(101)-oriented alpha-cristobalite SiO2 with 4.9 Q3 Si-OH surface sites per nm², band of the O-H stretch of weakly hydrogen-bonded OH bonded to Si (one mode per cell) at the reacting site after the step O-H* + Hf(MeCp)2Me(OMe) → O-Hf(MeCp)2Me* + MeOH, lateral cell size 1.6 nm² / r²SCAN+rVV10 (remark: such values missed their lab check in r2SCAN+rVV10; the product may have lower forms; rough for a hydrogen-bonded group) / Morse-corrected vibrational frequency: 3544 cm-1
decomposition of SiCl4* to SiCl3* + Cl* over silicon-terminated Mo3Si(110) with preadsorbed carbon (8.9 atoms/nm²), simulation cell of 1.35 nm² in the surface plane / harmonic transition-state theory on RPBE//rev-vdW-DF2 (remark: the surface itself rearranges; an adsorbed state may be short-lived; may include a further rebuilding of the surface; a lower path may have been missed) / log10 of the reverse reaction rate per site in s⁻¹ at unit coverages and 300 °C: -4.9
clean anatase-TiO2(101) slab, F atom (bonded to B, and to Ti of the surface) of intact adsorbed BF3, adsorbed at a surface density of 0.86 × 10¹⁴ per cm² / PBEsol ΔSCF on r²SCAN+rVV10 geometries (remark: its lab check passed, but had no case like this) / F 1s BE (vs. E_vac of the adsorbate-free surface, one-point calibration to experiment): 690.94 eV
SiO2 on GaN(1-100), Ga atom (bonded to 1 O at 1.84 Å and 2 N at 1.85 Å; 2.0 Å from the defect's centre; 1.1 Å into the GaN from the interface) at an N vacancy (charge +3; 0.6 Å into the GaN from the interface) in a stack / HSE06 ΔSCF (remark: atoms' shifts narrowly missed their lab check; one small model of the interface; includes a wider rearrangement of the stack; atoms move off their sites; not converged with the cell's size) / Ga 2p chemical shift relative to the same atom in the absence of the defect: 2.17 eV
osmium monosilicide in Pm-3m, unsupported Ø 0.48 nm nanowire with [110] axial orientation, made, 6 atoms/cell, cell formula Os3Si3, 300 K, I ∥ wire axis / r2SCAN meta-GGA (remark: not checked against measurements; partly reconstructed from the ideal cut; another spin state competes) / ballistic conductance for a Fermi level shift of -0.2 eV: 1.26 G₀ / ballistic conductance for a Fermi level shift of -0.1 eV: 1.62 G₀ / ballistic conductance for a Fermi level shift of +0.1 eV: 1.07 G₀ / ballistic conductance for a Fermi level shift of +0.2 eV: 2.68 G₀
clean Ge(100)-p(2×2) with buckled dimers, C atom (in C6H18N3Ti; bonded to 3 H and N; one of 6 alike) of the adsorbed product of the step Ti(NMe2)4 → Ti(NMe2)3* + NMe2*, adsorbed at a surface density of 0.78 × 10¹⁴ per cm² / r²SCAN on r²SCAN+rVV10 geometries (remark: the product may have lower forms) / Bader atomic charge q(C) in the electronic ground state: 0.26 e / Bader atomic charge q(C) in the core-hole final state, hole charge counted: -0.78 e / number of electrons gained by the adsorbate on core-hole formation from Bader analysis, which overestimates the charge transfer: 0.21 / difference between the highest and lowest initial-state C 1s shifts of like atoms: 0.46 eV
GaMe3 adsorbed on Si(100)-(2×1), with one Br on each dimer atom, coverage 0.85 per nm², intact / rev-vdW-DF2//r²SCAN+rVV10 (remark: not checked against measurements; at best metastable, as a reacted form is lower in r2SCAN+rVV10) / adsorbate binding energy E_b (more negative = stronger binding): -0.36 eV
bare (010) surface of β-Ga2O3, band of the rock of CH3 bonded to N (the 2nd highest in wavenumber of 3 such; one mode per cell) at the reacting site after the step SiMe3(NMe2) → SiMe3* + NMe2*, lateral cell size 1.4 nm² / GGA-PBEsol (remark: such values missed their lab check in r2SCAN+rVV10; the product may have lower forms) / harmonic wavenumber: 1142 cm-1